Computed values

amorphous ternary oxide containing gallium and zinc in a mole ratio of 1 to 2, Zn atom (bonded to 4 O at 1.92 to 2.03 Å), quenched structure 6, no defects by HSE06 on r²SCAN geometries (remark: such values missed their lab check; a learned potential made the glass) → ⁶⁷Zn quadrupolar coupling constant C_Q 17.8 MHz
amorphous ternary oxide containing indium and zinc in a mole ratio of 1 to 3, Zn atom (bonded to 4 O and 1 H; to 4 O without the defect; 1.74 Å from the defect) at an O vacancy holding two H (charge +2; as one H on metal and a hydroxyl; the missing O was bonded to 3 In and 1 Zn; nearest metals Zn at 1.7 Å, In at 2.0 Å, In at 2.6 Å, In at 3.0 Å and In at 3.6 Å) by LAK on r²SCAN geometries (remark: such values missed their lab check; a learned potential made the glass) → ⁶⁷Zn quadrupolar coupling constant C_Q 21.8 MHz